DFT results

Ga2AsBi [P-4m2], neutral As-site vacancy, 32-atom supercell by PBE → mean outward shift of the defect site's first shell of neighbours -0.620 Å, largest shift of a host atom 0.702 Å
MgZnO2 [P-4m2], neutral Mg-site vacancy, 32-atom supercell by PBE → mean outward shift of the defect site's first shell of neighbours 0.232 Å, largest shift of a host atom 0.237 Å
In2Ga3Sb5 [Cm], neutral Ga-site vacancy (site 2 of 3), 30-atom supercell by PBE → mean outward shift of the defect site's first shell of neighbours -0.331 Å, largest shift of a host atom 0.773 Å
HfNbCN [R3m], neutral C-site vacancy, 28-atom supercell by r2SCAN → mean outward shift of the defect site's first shell of neighbours 0.091 Å, largest shift of a host atom 0.096 Å
Ir5CoAl6 [Cmmm], neutral Al-site vacancy (next to 6 Al, 1 Co and 7 Ir), 36-atom supercell by PBE → mean outward shift of the defect site's first shell of neighbours -0.020 Å, largest shift of a host atom 0.071 Å
Ga4Se3S [Imm2], neutral Ga-site vacancy (site 1 of 4), 32-atom supercell by PBE+D3(BJ) → mean outward shift of the defect site's first shell of neighbours -0.267 Å, largest shift of a host atom 1.345 Å
B6P [R-3m], neutral B vacancy (next to 6 B), 28-atom cell by r2SCAN → mean outward shift of the defect site's first shell of neighbours 0.040 Å, largest shift of a host atom 0.257 Å
KCu4Se3 [P4/mmm], neutral K vacancy, 32-atom cell by r2SCAN → mean outward shift of the defect site's first shell of neighbours 0.011 Å, largest shift of a host atom 0.030 Å
CdZn5S3Se3 [P3m1], neutral S on the Se site (next to 3 Cd and 1 Zn), 36-atom supercell by r2SCAN → mean outward shift of the defect site's first shell of neighbours -0.088 Å, largest shift of a host atom 0.105 Å
W3MoS2Se6 [Pm], neutral W-site vacancy (site 1 of 3), 24-atom supercell by PBE+D3(BJ) → mean outward shift of the defect site's first shell of neighbours -0.004 Å, largest shift of a host atom 0.463 Å
NbW3Se8 [Pmm2], neutral Nb on the W site (site 1 of 3), 24-atom supercell by r2SCAN+D3(BJ) → mean outward shift of the defect site's first shell of neighbours 0.038 Å, largest shift of a host atom 0.082 Å
Li2ZnOSe [P4/mmm], neutral O-site vacancy, 40-atom supercell by PBE → mean outward shift of the defect site's first shell of neighbours 0.047 Å, largest shift of a host atom 0.113 Å
HfAl3 [C2/m], neutral Al vacancy (site 2 of 3), 32-atom cell by r2SCAN → mean outward shift of the defect site's first shell of neighbours -0.023 Å, largest shift of a host atom 0.052 Å
cubic perovskite strontium metasilicate, neutral Si-site vacancy, 40-atom supercell by r2SCAN → mean outward shift of the defect site's first shell of neighbours 0.197 Å, largest shift of a host atom 0.197 Å
α-lithium iodate, neutral Li-site vacancy, 30-atom supercell by PBE → mean outward shift of the defect site's first shell of neighbours 0.149 Å, largest shift of a host atom 0.532 Å
tantalum carbide (TaC) [P63mc], neutral C-site vacancy (site 2 of 2), 32-atom supercell by PBE → mean outward shift of the defect site's first shell of neighbours -0.207 Å, largest shift of a host atom 0.229 Å
palladium diselenide (PdSe2) [Pa-3], neutral Se-site vacancy, 24-atom supercell by PBEsol → mean outward shift of the defect site's first shell of neighbours -0.003 Å, largest shift of a host atom 0.209 Å
IrPt3Si4 [Pm], neutral Si-on-Pt antisite (site 3 of 3), 32-atom cell by r2SCAN → mean outward shift of the defect site's first shell of neighbours 0.001 Å, largest shift of a host atom 0.118 Å
GeSi2 [P3m1], neutral Ge vacancy (next to 4 Ge), 36-atom cell by LDA → mean outward shift of the defect site's first shell of neighbours -0.452 Å, largest shift of a host atom 0.495 Å
Co2PtPd [Cmmm], neutral Pd-site vacancy, 32-atom supercell by PBE → mean outward shift of the defect site's first shell of neighbours -0.060 Å, largest shift of a host atom 0.078 Å
BiScSTe2 [R3m], neutral S vacancy (6-fold site), 30-atom cell by PBE+D3(BJ) → mean outward shift of the defect site's first shell of neighbours 0.147 Å, largest shift of a host atom 0.204 Å
VWMoSi6 [Fmm2], neutral W on the Si site (next to 3 Mo, 5 Si, 1 V and 1 W), 27-atom supercell by PBE → mean outward shift of the defect site's first shell of neighbours 0.025 Å, largest shift of a host atom 0.189 Å
GeBiSbTe4 [R3m], neutral Sb-site vacancy, 28-atom supercell by r2SCAN+rVV10 → mean outward shift of the defect site's first shell of neighbours -0.037 Å, largest shift of a host atom 0.283 Å
HfZrS3Te [P3m1], neutral S-site vacancy (site 2 of 3), 24-atom supercell by PBE+D3(BJ) → mean outward shift of the defect site's first shell of neighbours 0.028 Å, largest shift of a host atom 0.044 Å
SrNi2As2 [I4/mmm], neutral Ni on the As site, +3% biaxial strain in the (001) plane of the ordered structure, 25-atom supercell by PBE → mean outward shift of the defect site's first shell of neighbours -0.142 Å, largest shift of a host atom 0.242 Å
Nb4CN3 [Fmm2], neutral Nb-site vacancy (next to 2 C and 4 N), 24-atom supercell by PBEsol → mean outward shift of the defect site's first shell of neighbours 0.107 Å, largest shift of a host atom 0.142 Å
CdZn2Se3 [P63mc], neutral Zn-site vacancy (site 1 of 2), 48-atom supercell by PBEsol → mean outward shift of the defect site's first shell of neighbours -0.129 Å, largest shift of a host atom 0.341 Å
tetragonal PTO, neutral Pb on the Ti site, 30-atom supercell by PBEsol → mean outward shift of the defect site's first shell of neighbours 0.153 Å, largest shift of a host atom 0.237 Å
Al2AsPO8 [I-4], neutral O-site vacancy (site 4 of 4), 24-atom supercell by PBEsol → mean outward shift of the defect site's first shell of neighbours -0.246 Å, largest shift of a host atom 0.583 Å
Hf4ZrC5 [R-3m], neutral C-site vacancy (site 2 of 3), 30-atom supercell by PBEsol → mean outward shift of the defect site's first shell of neighbours 0.098 Å, largest shift of a host atom 0.101 Å
NbTi3O8 [Pmm2], neutral O vacancy (site 5 of 6), 24-atom cell by r2SCAN → mean outward shift of the defect site's first shell of neighbours 0.010 Å, largest shift of a host atom 0.170 Å
rhombohedral BTO, neutral Ti-site vacancy, 35-atom supercell by PBEsol → mean outward shift of the defect site's first shell of neighbours 0.270 Å, largest shift of a host atom 0.283 Å